When ScPt3B [P4mm] is calculated with DFT-PBEsol, the theoretical density is 14.44 g cm⁻³ and the DOS at the Fermi level is 0.22 per eV per atom.

We ran DFT (r2SCAN) on Bi3 Ho8 O8 Te1 [C2/m, No. 12] and found that its theoretical density is 9.36 g cm⁻³, its decomposition energy ΔEd (compound minus competing phases) is 12 meV atom⁻¹ and its DOS at the Fermi level is 0.08 per eV per atom.

We ran DFT (r2SCAN) on Mo1 Na4 O5 [P2_1/c, No. 14] and found that its theoretical density is 3.77 g cm⁻³, its decomposition energy ΔEd (compound minus competing phases) is -91 meV atom⁻¹ and its cohesive energy is 4.48 eV atom⁻¹.

When alpha-germanium selenide [Pnma, No. 62] is calculated with r2SCAN+D4, the theoretical density is 5.25 g cm⁻³ and the decomposition energy ΔEd (compound minus competing phases) is 18 meV atom⁻¹. In experiments on GeSe (Pnma), the density is 5.6 g/cm³.

When Al4 B9 [R-3m, No. 166] is calculated with DFT (r2SCAN), the theoretical density is 3.05 g cm⁻³, the decomposition energy ΔEd (compound minus competing phases) is -1 meV atom⁻¹, the cohesive energy is 5.46 eV atom⁻¹ and the DOS at the Fermi level is 0.10 per eV per atom.

When Cu1 Pd3 Zn2 [P4/mmm, No. 123] is calculated with DFT (r2SCAN), the theoretical density is 10.42 g cm⁻³, the decomposition energy ΔEd (compound minus competing phases) is 9 meV atom⁻¹, the cohesive energy is 3.66 eV atom⁻¹ and the DOS at the Fermi level is 0.27 per eV per atom.

When Mo1 Nb2 Se1 [P4_2/nbc, No. 133] is calculated with DFT (r2SCAN), the theoretical density is 8.98 g cm⁻³, the decomposition energy ΔEd (compound minus competing phases) is 360 meV atom⁻¹, the cohesive energy is 5.41 eV atom⁻¹ and the DOS at the Fermi level is 0.76 per eV per atom.

We ran DFT (r2SCAN) on N1 Th2 Y1 [P6_3/mmc, No. 194] and found that its theoretical density is 8.85 g cm⁻³, its decomposition energy ΔEd (compound minus competing phases) is 314 meV atom⁻¹, its cohesive energy is 5.86 eV atom⁻¹ and its DOS at the Fermi level is 0.69 per eV per atom.